trigonal Te (No. 154), uniaxial [11-20] strain of +1.6% by PBEsol => lattice constant a 4.301 Å, lattice constant c 5.924 Å, density 6.633 g/cm³, mean distance to the nearest neighbour 2.899 Å, shortest distance from Te to its first shell of neighbours 2.899 Å, longest distance from Te to its first shell of neighbours 2.903 Å; vs experiment: unstrained Te (metallic, P3121): density = 6.25 g/cm³ (293 K); unstrained Te (trigonal, P3121): a = 4.46 Å
BaF4Hg (No. 166), at 2 GPa by PBEsol => lattice constant a 4.151 Å, lattice constant c 19.86 Å, density 6.958 g/cm³, mean distance to the nearest neighbour 2.428 Å, shortest distance from Hg to its first shell of neighbours 2.335 Å, longest distance from Hg to its first shell of neighbours 2.487 Å
B2In2N3P (No. 8) by PBE => lattice constant a 12.06 Å, lattice constant b 3.305 Å, lattice constant c 5.534 Å, density 5.406 g/cm³, mean distance to the nearest neighbour 1.748 Å, β of the conventional cell 115.5 °
AlB5N6 (No. 189), uniaxial [1-100] strain of -1.5% by r²SCAN+D3(BJ) => lattice constant a 4.468 Å, lattice constant c 6.440 Å, density 2.437 g/cm³, mean distance to the nearest neighbour 1.471 Å, shortest distance from B to its first shell of neighbours 1.397 Å, longest distance from B to its first shell of neighbours 1.509 Å
AlGaIn2Sb4 (No. 156), biaxially strained by -1.2% in the (0001) plane by PBEsol => lattice constant a 4.410 Å, lattice constant c 14.79 Å, density 5.421 g/cm³, mean distance to the nearest neighbour 2.705 Å, shortest distance from Ga to its first shell of neighbours 2.651 Å, longest distance from Ga to its first shell of neighbours 2.683 Å
SnO, sheet by PBEsol => lattice constant a 3.348 Å, mean distance to the nearest neighbour 2.131 Å, height between the outermost atoms 2.676 Å
AsCdTe3 (No. 12), biaxially strained by -3% in the (001) plane by PBE+D3(BJ) => lattice constant a 6.801 Å, lattice constant b 11.82 Å, lattice constant c 7.646 Å, density 6.444 g/cm³, mean distance to the nearest neighbour 2.645 Å, shortest distance from As to its first shell of neighbours 2.553 Å
PbCdSSe (P3m1), -0.5% uniaxial strain along [11-20] by r2SCAN => lattice constant a 4.067 Å, lattice constant c 7.003 Å, density 7.157 g/cm³, mean distance to the nearest neighbour 2.850 Å, shortest distance from S to its first shell of neighbours 2.744 Å, longest distance from S to its first shell of neighbours 3.055 Å
ordered In1.5Ga0.5O3 (No. 146) by PBE => lattice constant a 5.455 Å, lattice constant c 14.45 Å, density 6.827 g/cm³, mean distance to the nearest neighbour 2.077 Å, shortest distance from O to its first shell of neighbours 1.997 Å, longest distance from O to its first shell of neighbours 2.311 Å
AlCo2La2 (No. 127) by PBE => lattice constant a 7.073 Å, lattice constant c 4.169 Å
BaPbS4Sn2 (No. 12), biaxially strained by +1% in the (010) plane by PBEsol => lattice constant a 14.02 Å, lattice constant b 4.176 Å, lattice constant c 7.475 Å, density 5.485 g/cm³, mean distance to the nearest neighbour 2.850 Å, shortest distance from Pb to its first shell of neighbours 2.959 Å
HgAl2Te4 (I-4) by PBEsol => lattice constant a 6.122 Å, lattice constant c 11.79 Å, density 5.749 g/cm³, mean distance to the nearest neighbour 2.661 Å, shortest distance from Te to its first shell of neighbours 2.633 Å, longest distance from Te to its first shell of neighbours 2.820 Å; vs experiment: a = 6.004, c = 12.11 Å (defect chalcopyrite, 298 K, structure assignment uncertain), density = 5.81 g/cm³ (defect chalcopyrite, structure assignment uncertain)
Ga8SSe5Te2 (No. 156), uniaxial [11-20] strain of -1.5% by PBE+D3(BJ) => lattice constant a 3.832 Å, lattice constant c 32.20 Å, density 5.076 g/cm³, mean distance to the nearest neighbour 2.476 Å, shortest distance from Ga to its first shell of neighbours 2.409 Å, longest distance from Ga to its first shell of neighbours 2.615 Å
O6Sr2TiZr (No. 38) by PBEsol => lattice constant a 7.930 Å, lattice constant b 5.724 Å, lattice constant c 5.792 Å, density 5.184 g/cm³, mean distance to the nearest neighbour 2.056 Å
HfO8Ti2Zr (No. 25) by PBEsol => lattice constant a 3.455 Å, lattice constant b 3.494 Å, lattice constant c 10.29 Å, density 6.595 g/cm³, mean distance to the nearest neighbour 1.977 Å
CoF6MgRb (No. 74) by PBE+U => lattice constant a 7.262 Å, lattice constant b 7.375 Å, lattice constant c 10.26 Å
Bi2InTl (No. 123) by PBEsol => lattice constant a 4.788 Å, lattice constant c 5.084 Å, density 10.50 g/cm³, mean distance to the nearest neighbour 3.386 Å
Eu2Ge3HoRh2 (No. 63) by PBE+U => lattice constant a 4.281 Å, lattice constant b 11.90 Å, lattice constant c 14.08 Å
BVCGe (R3m) by PBE+D3(BJ) => lattice constant a 2.726 Å, lattice constant c 21.43 Å, density 5.288 g/cm³, mean distance to the nearest neighbour 1.954 Å
GeBi2Sb2Te7 (P-3m1), -2.4% biaxial strain in the (0001) plane by rev-vdW-DF2 => lattice constant a 4.242 Å, lattice constant c 24.40 Å, density 7.106 g/cm³, mean distance to the nearest neighbour 3.034 Å, shortest distance from Bi to its first shell of neighbours 3.054 Å, longest distance from Bi to its first shell of neighbours 3.237 Å
Ta3Re7 (P3m1) by PBEsol => lattice constant a 2.774 Å, lattice constant c 23.34 Å, density 19.71 g/cm³, mean distance to the nearest neighbour 2.711 Å, shortest distance from Re to its first shell of neighbours 2.662 Å, longest distance from Re to its first shell of neighbours 2.932 Å
F6KNaTi (No. 216) by PBE => lattice constant a 8.400 Å, density 2.510 g/cm³, mean distance to the nearest neighbour 2.059 Å
tetragonal perovskite HfO3Sr, at 2.5 GPa by r2SCAN => lattice constant a 5.701 Å, lattice constant c 8.240 Å, density 7.790 g/cm³, mean distance to the nearest neighbour 2.168 Å, mean distance from the Hf site to its 6 nearest neighbours 2.060 Å; vs experiment: HfO3Sr (orthorhombic perovskite, Pnma) at ambient pressure: density = 7.6 g/cm³
beta-Si3N4 (P63/m), started as P63/m by PBE => lattice constant a 7.662 Å, lattice constant c 2.925 Å, density 3.133 g/cm³, mean distance to the nearest neighbour 1.745 Å, shortest distance from Si to another atom 1.742 Å; vs experiment: a = 7.607, c = 2.91 Å (β, ceramic, sintered with BeO addition, X-ray diffraction), density = 3.1 g/cm³ (β, ceramic, hot-pressed)
Hf2Mo3N6W (No. 156), uniaxial [0001] strain of -0.8% by r2SCAN => lattice constant a 2.933 Å, lattice constant c 17.04 Å, density 11.94 g/cm³, mean distance to the nearest neighbour 2.201 Å, shortest distance from W to its first shell of neighbours 2.185 Å, longest distance from W to its first shell of neighbours 2.205 Å
OSeTa (No. 65) by PBE => lattice constant a 6.760 Å, lattice constant b 9.132 Å, lattice constant c 3.264 Å, density 9.094 g/cm³, mean distance to the nearest neighbour 2.239 Å
Mo2SeTe3 (P3m1) by rev-vdW-DF2 => lattice constant a 3.475 Å, lattice constant c 13.79 Å, density 7.524 g/cm³, mean distance to the nearest neighbour 2.672 Å
4H diamond (C) (No. 194) by r2SCAN => lattice constant a 2.512 Å, lattice constant c 8.287 Å, density 3.523 g/cm³, mean distance to the nearest neighbour 1.540 Å, shortest distance from C to another atom 1.540 Å; vs experiment: C (phase not stated): density = 2.3 g/cm³ (293 K, lower of two allotrope values)
Al2As5Ga5P2 (No. 160), uniaxial [1-100] strain of +1.5% by PBE => lattice constant a 4.053 Å, lattice constant c 68.64 Å, density 4.322 g/cm³, mean distance to the nearest neighbour 2.444 Å, shortest distance from Al to its first shell of neighbours 2.433 Å, longest distance from Al to its first shell of neighbours 2.482 Å
F6LaV (No. 67) by PBE+U => lattice constant a 7.436 Å, lattice constant b 10.28 Å, lattice constant c 5.451 Å
Ge5Si9 (No. 5), biaxially strained by +1.6% in the (001) plane by PBE => lattice constant a 12.66 Å, lattice constant b 5.661 Å, lattice constant c 8.728 Å, density 3.302 g/cm³, mean distance to the nearest neighbour 2.411 Å, shortest distance from Si to its first shell of neighbours 2.385 Å
PdTe2 (No. 205), at 4 GPa by PBEsol => lattice constant a 6.512 Å, density 8.698 g/cm³, mean distance to the nearest neighbour 2.689 Å, shortest distance from Te to its first shell of neighbours 2.689 Å, longest distance from Te to its first shell of neighbours 2.955 Å, change in volume -3.831 %; vs experiment: PdTe2 (CdI2 type, P-3m1) at ambient pressure: density = 8.29 g/cm³ (polycrystal)